Calculated properties

When tetragonal LiCu₂SbS₄ [I4̄2m] is calculated with DFT (r2SCAN), the compression modulus is 57 GPa.
When rhombohedral Y₄AsTe₃ [R3̄m] is calculated with r²SCAN+rVV10, the compression modulus is 70 GPa.
When hexagonal Y₃GeN₂ [P6₃/mmc] is calculated with DFT-LDA, the compression modulus is 133 GPa.
We ran r²SCAN+rVV10 on tetragonal ReAlGe [I4mm] and found that its compression modulus is 211 GPa.